With r2SCAN meta-GGA, we obtain for Cd₃BeSe₄ (space group P4̄3m) a modulus of rigidity (Hill average) of 20.88 GPa, a polycrystalline Young's modulus (Hill) of 55.90 GPa, a second-order elastic constant C11 of 75.49 GPa, a second-order elastic constant C12 of 49.01 GPa, a second-order elastic constant C44 of 28.33 GPa and a Poisson's ratio (Hill) of 0.339.

With DFT (PBEsol), we obtain for Zn2Cd2S3Se (space group Pmm2) a modulus of rigidity (Hill average) of 23.14 GPa, a polycrystalline Young's modulus (Hill) of 62.21 GPa, a Poisson's ratio (Hill) of 0.344, a longitudinal wave velocity of the polycrystalline aggregate of 4.473 km/s, a transverse sound velocity v_t of the polycrystalline aggregate of 2.182 km/s and a θ_D from the mean sound velocity of 257.9 K.

Calculations on Pd₄ZrHf₂Si₄ (space group Immm) with SevenNet-l3i5 (machine-learned potential) yield a modulus of rigidity (Hill average) of 57.61 GPa, a polycrystalline Young's modulus (Hill) of 155.8 GPa, a Poisson's ratio (Hill) of 0.352, a longitudinal wave velocity of the polycrystalline aggregate of 5.258 km/s, a transverse sound velocity v_t of the polycrystalline aggregate of 2.511 km/s and a θ_D from the mean sound velocity of 331.6 K.

Calculations on NiBa₂F₆ (space group P3̄m1) with DFT (PBEsol) yield a modulus of rigidity (Hill average) of 34.55 GPa, a polycrystalline Young's modulus (Hill) of 90.56 GPa, a second-order elastic constant C11 of 127.5 GPa, a second-order elastic constant C12 of 54.11 GPa, a second-order elastic constant C13 of 58.43 GPa and a second-order elastic constant C33 of 119.8 GPa.

With DFT (PBEsol), we obtain for HgLi₂Br₄ (space group I4̄) a modulus of rigidity (Hill average) of 5.07 GPa, a polycrystalline Young's modulus (Hill) of 13.38 GPa, a second-order elastic constant C11 of 16.08 GPa, a second-order elastic constant C12 of 11.83 GPa, a second-order elastic constant C13 of 10.13 GPa and a second-order elastic constant C33 of 15.83 GPa.

Calculations on 3R-copper scandium oxide with MACE-MPA-0 (machine-learned potential) yield a modulus of rigidity (Hill average) of 42.53 GPa, a polycrystalline Young's modulus (Hill) of 115.7 GPa, a second-order elastic constant C11 of 205.4 GPa, a second-order elastic constant C12 of 76.80 GPa, a second-order elastic constant C13 of 96.25 GPa and a second-order elastic constant C33 of 326.5 GPa.

With SevenNet-l3i5 (machine-learned potential), we obtain for AgCd2GaO4 (space group I-42m) a modulus of rigidity (Hill average) of 20.43 GPa, a polycrystalline Young's modulus (Hill) of 57.29 GPa, a second-order elastic constant C11 of 123.5 GPa, a second-order elastic constant C12 of 97.65 GPa, a second-order elastic constant C13 of 88.71 GPa and a second-order elastic constant C33 of 97.47 GPa.

Calculations on NaTePO5 (space group P-1) with MACE-MPA-0 (machine-learned potential) yield a modulus of rigidity (Hill average) of 21.84 GPa, a polycrystalline Young's modulus (Hill) of 53.43 GPa, a Poisson's ratio (Hill) of 0.223, a longitudinal wave velocity of the polycrystalline aggregate of 4.036 km/s, a transverse sound velocity v_t of the polycrystalline aggregate of 2.410 km/s and a θ_D from the mean sound velocity of 326.1 K.